First-principles data

r2SCAN meta-GGA gives Zr$_4$Ca$_4$O$_{11}$ (Amm2) (remark: doubtful) a hole effective mass m$_h$* harmonically averaged over directions of 1.452 mₑ.
rVV10 gives CF$_4$ (C2/c) (remark: doubtful) a hole effective mass m$_h$* harmonically averaged over directions of 7.862 mₑ.
TASK predicts that SnCl$_2$F (I4/mmm) (remark: doubtful) has a hole effective mass m$_h$* harmonically averaged over directions of 0.560 mₑ.
DFT-LDA gives AlNaSiS$_4$ (I-4) (remark: doubtful) a hole effective mass m$_h$* harmonically averaged over directions of 1.673 mₑ.
r2SCAN meta-GGA gives SnZrSi$_2$O$_8$ (I-4) ((001) biaxial strain, ε = +1.5%) (remark: doubtful) a hole effective mass m$_h$* harmonically averaged over directions of 1.701 mₑ.
vdW-DF3-opt1 predicts that C3H12GaN (R3m) (at 8 GPa) (remark: doubtful) has a hole effective mass m$_h$* harmonically averaged over directions of 0.933 mₑ.
TASK predicts that YScSe2O6F2 (Pm) (+1.6% biaxial strain in the (010) plane) (remark: doubtful) has a hole effective mass m$_h$* harmonically averaged over directions of 2.464 mₑ.
GLLB-SC predicts that AuYOS (Cmme) (remark: doubtful) has a hole effective mass m$_h$* harmonically averaged over directions of 0.386 mₑ.